{"compound": "cubic ZnS", "system": "sulfur divacancy, q = +2", "method": "r2SCAN", "remark": "such values missed their lab check, which had only other elements", "Zn 2p initial-state CLS (binding-energy scale, perfect-crystal reference) of one atom at a distance of 1.0 Å from the defect centre [eV]": 1.06, "S 2p initial-state CLS (binding-energy scale, perfect-crystal reference) of one atom at a distance of 2.6 Å from the defect centre [eV]": 0.64, "S 2p initial-state CLS (binding-energy scale, perfect-crystal reference) of one atom at a distance of 2.7 Å from the defect centre [eV]": 0.55, "Zn 2p initial-state CLS (binding-energy scale, perfect-crystal reference) of one atom at a distance of 2.8 Å from the defect centre [eV]": 0.83, "initial-state Zn 2p BE shift vs. pristine bulk (one atom at 3.5 Å from the defect center, lower-valued of 2 distinct environments there) [eV]": 0.94, "initial-state Zn 2p core-level binding energy shift relative to the pristine crystal for an atom 3.5 Å from the defect center (higher value of 2 inequivalent site types at that distance) [eV]": 1.25}